First-principles data

Compound	Space group	Functional	Remark	Result
GaAl2Sb3	Cc, #9	r²SCAN + SOC	The undoped crystal's own electrons and holes change the coefficient by 10 μV/K or more up to 10¹⁸ per cm³ at 900 K, and the second set's often at heavier doping and lower temperature too. Those values hang on the gap, and on giving electrons and holes the same relaxation time. r2SCAN usually makes a gap too narrow. HSE06 gives these bands a gap of 1.35 eV	intrinsic electrical conductivity in the most conductive direction divided by the relaxation time at 600 K 0.00033 ×10¹⁸ per Ω m s; intrinsic electrical conductivity in the most conductive direction divided by the relaxation time at 900 K 0.020 ×10¹⁸ per Ω m s; intrinsic conductivity per relaxation time σ/τ at 600 K along the second most conductive axis 0.00028 ×10¹⁸ per Ω m s; intrinsic conductivity per relaxation time σ/τ at 900 K along the second most conductive axis 0.017 ×10¹⁸ per Ω m s; undoped electrical conductivity over relaxation time along the third principal axis at 600 K 0.00027 ×10¹⁸ per Ω m s; undoped electrical conductivity over relaxation time along the third principal axis at 900 K 0.017 ×10¹⁸ per Ω m s
SrCuAs	P63/mmc, #194	r²SCAN + SOC	The undoped crystal's own electrons and holes change the coefficient by 10 μV/K or more up to 10¹⁹ per cm³ at 300 K, up to 10¹⁹ at 600 K and up to 10²⁰ at 900 K, and the second set's often at heavier doping and lower temperature too. Those values hang on the gap, and on giving electrons and holes the same relaxation time. r2SCAN usually makes a gap too narrow. HSE06 gives these bands a gap of 0.49 eV	number density of carriers of each sign without doping at room temperature 3.6e+18 cm⁻³; number density of carriers of each sign without doping at 600 K 2.2e+19 cm⁻³; number density of carriers of each sign without doping at 900 K 5.7e+19 cm⁻³